Simulation summary

Within HSE06 hybrid DFT, Hf2WGa3 in R-3m, rhombohedral is found to have a near-Fermi-level density of states (DOS, window half-width ≈ 0.4 eV) of 0.394 states/eV per atom, an isotropic shear modulus μ (Hill approximation) of 95.04 GPa, an isotropic Young's modulus in the Voigt–Reuss–Hill (VRH) scheme of 237.5 GPa, an elastic constant C11 of 262.6 GPa, an elastic constant C12 of 92.87 GPa and an elastic constant C13 of 106.4 GPa.
Within r2SCAN meta-GGA, a Sb atom occupying an As lattice site in NiAs-type AlAs in P63/mmc, hexagonal (1 in 18) (remark: doubtful) is found to have a near-Fermi-level density of states (DOS, window half-width ≈ 0.4 eV) of 0.185 states/eV per atom.